DFT results

1. GaAlSb2 in R3m, (11-20) surface, 4.3 Å film: LDA ⟨d$_{NN}$⟩ 2.592 Å, film thickness t from the outermost nuclear positions 2.769 Å, separation of the closest pair of atoms 2.577 Å
2. beta-Si3N4 in P63/m, (0001) surface, 5.9 Å film: PBE0@PBE calculated bandgap 4.38 eV [observed: bulk Si3N4 (amorphous): band gap = 5.0 eV (approximate value)]
3. Pt1 Se1 Te1 in P3m1: LDA (remark: doubtful) N(E) within ~0.4 eV of E$_{F}$ 0.335 states/eV per atom
4. Ge1 Mo1 in P2$_{1}$3, (001) face, film 7.5 angstroms in thickness: MACE-MPA-0 (machine-learned potential) surface energy 1.64 J/m2
5. NbIrGe in Pnma, (001) surface, 14.9 Å film: PET-OMAD-S (machine-learned potential) surface energy 2.45 J/m2
6. Ge1 N4 Si1 Sn1 in Pm, neutral tin antisite on the germanium site ($\mathrm{Sn_{Ge}}$) (site 1 of 2), 28-atom simulation cell, with respect to the elemental phases: PET-MAD-S 1.6+D3(BJ) (machine-learned potential) defect formation enthalpy ΔH$_{f}$ 1.58 eV
7. Al1 Br6 Sc1 in R$\bar{3}$: PET-OMat-S (machine-learned potential) c$_{44}$ 26.27 GPa, highest zone-center phonon frequency of the computed cell 272.8 cm^-1
8. Al9 Ba1 Fe2 in P6/mmm, gallium on the iron site ($\mathrm{Ga_{Fe}}$), substitution level 1/4: r2SCAN N(E) within ~0.4 eV of E$_{F}$ 0.253 states/eV per atom
9. zinc-blende aluminium antimonide, neutral aluminum monovacancy ($\mathrm{V_{Al}}$), Sb-rich environment, 32 atoms per supercell: PBEsol defect formation enthalpy ΔH$_{f}$ 2.48 eV
10. cobalt monoaluminide in R$\bar{3}$m, (10$\bar{1}$0) face, film 4.7 angstroms in thickness: PBEsol magnetic moment 0.43 μB/atom
11. Ga1 In1 N4 Sc2 in R$\bar{3}$m, neutral scandium monovacancy ($\mathrm{V_{Sc}}$), calculated in a cell of 32 atoms: PBE (remark: doubtful: the moment doesn't fit the electron count, so bands are partly filled on this k-mesh) total spin magnetic moment of the cell 1.581 μ_B, maximum local spin moment 0.203 μ_B
12. Br3 Cl3 Cs2 Pb2 in Fmmm: r2SCAN (remark: doubtful: the cell and its end members may not have kept one structure) energy relative to the composition-weighted average of CsPbBr$_{3}$ and CsPbCl$_{3}$ in their Pm$\bar{3}$m forms 2.319 meV/atom